* tetragonal Y₂PdIn₈ (P4/mmm, No. 123): r²SCAN+SOC density of states N(E) averaged over approximately E_F ± 0.4 eV 0.343 states/eV per atom
* Ta3VCr7Al (P3m1), neutral Cr vacancy (site 1 of 3), 36-atom cell: GAM density of states N(E) averaged over approximately E_F ± 0.4 eV 0.874 states/eV per atom
* cubic TiTaMoRh (F4̄3m, No. 216), Mn_Mo defect, 1 of 8 replaced: r²SCAN density of states N(E) averaged over approximately E_F ± 0.4 eV 0.583 states/eV per atom
* La4Ge3 (I-43d), neutral La interstitial, 28-atom cell: r²SCAN+SOC (remark: doubtful) density of states N(E) averaged over approximately E_F ± 0.4 eV 0.548 states/eV per atom